adsorbed MoF6 on Mo(321) with preadsorbed CH3 at 5.4 per nm², simulation cell of 1.11 nm² in the surface plane; r2SCAN+rVV10//rev-vdW-DF2 (remark: the same calculation in rev-vdW-DF2 missed its lab check on clean surfaces; it may split as it lands); ΔE_ads (negative for stable adsorption) -4.20 eV
N2H4 adsorbed on Ru(10-15) precovered with p-cymene at 0.6 molecules per nm², 1.69 nm² cell, cymene: p-cymene; optB88-vdW//rev-vdW-DF2 (remark: the same calculation in rev-vdW-DF2 missed its lab check on clean surfaces; the search may have missed a lower arrangement of the layer); ΔE_ads (negative for stable adsorption) -1.88 eV